Simulation summary

[r2SCAN+rVV10] B4As3S4(0001) (space group #147): E_surf = 0.14 J m⁻²
[r2SCAN] CuInTe2 (space group I-42d), (101) surface: E_surf = 0.40 J m⁻²
[r2SCAN] TlLu7Ge4O20(10-1) (space group #7): E_surf = 1.03 J m⁻²
[r2SCAN+rVV10] orthorhombic SiSe2 (space group Ibam), (010) surface: E_surf = 0.13 J m⁻²
[r2SCAN] ZrBeSi(10-12) (space group #194): E_surf = 2.07 J m⁻²
[RPBE] GaSn2Bi(001) (space group #122): E_surf = 0.31 J m⁻²
[r2SCAN] DyOF(110) (space group #216), alternative termination: E_surf = 1.14 J m⁻²
[r2SCAN+rVV10] Cs2Rb2PdTe2Cl2(021) (space group #63) (remark: may be polar): E_surf = 0.41 J m⁻²
[r2SCAN] FeCoP(112) (space group #62): E_surf = 1.68 J m⁻²
[r2SCAN+rVV10] In32GaBi31O(001) (space group #6): E_surf = 0.30 J m⁻²
[r2SCAN+rVV10] CsAu(100) (space group #225): E_surf = 0.17 J m⁻²
[r2SCAN] Fe5Pt4Au(100) (space group #83): E_surf = 2.08 J m⁻²
[r2SCAN] BaGa4O7(31-1) (space group #15): E_surf = 1.03 J m⁻²
[PBEsol] Nd2CuGa3(103) (space group #44): E_surf = 1.28 J m⁻²
[r2SCAN+rVV10] Cd4ZnBe3S8(12-1) (space group #5): E_surf = 0.65 J m⁻²
[r2SCAN] Co3B (space group I4/mcm), (101) surface: E_surf = 2.72 J m⁻²
[r2SCAN+U+rVV10] CuReO4(120) (space group #13): E_surf = 0.54 J m⁻²
[r2SCAN] CaNiGe3(111) (space group #223), non-spin-polarized: E_surf = 0.72 J m⁻²
[r2SCAN+rVV10] Cs2NaBiCl6 (space group Fm-3m), (210) surface: E_surf = 0.32 J m⁻²
[r2SCAN+rVV10] LiZn3InS5(101) (space group #1): E_surf = 0.71 J m⁻²
[r2SCAN] Fe2RhPt2Al(20-1) (space group #10): E_surf = 1.88 J m⁻²
[r2SCAN+U] Mg2Ni2Ta2O9(11-20) (space group #158): E_surf = 1.73 J m⁻²
[r2SCAN] Mg4Ir7Si6(211) (space group #229): E_surf = 1.72 J m⁻²
[r2SCAN] Ge3Sb4O12(100) (space group #220): E_surf = 0.83 J m⁻²